DFT results

ScIn2AlN4 in R-3m by r²SCAN → unit cell dimension a 3.174 angstrom, c lattice constant 31.04 angstrom, density 6.579 g/cm³, average distance from each atom to its closest neighbor 2.211 angstrom, shortest In nearest-neighbour distance 2.296 angstrom, maximum first-shell bond length around indium 2.320 angstrom
NbHfZrN3 in P3m1, biaxially strained by -1.5% in the (0001) plane by r²SCAN → unit cell dimension a 3.146 angstrom, c lattice constant 7.889 angstrom, density 9.937 g/cm³, average distance from each atom to its closest neighbor 2.221 angstrom, shortest Nb nearest-neighbour distance 2.218 angstrom, maximum first-shell bond length around niobium 2.255 angstrom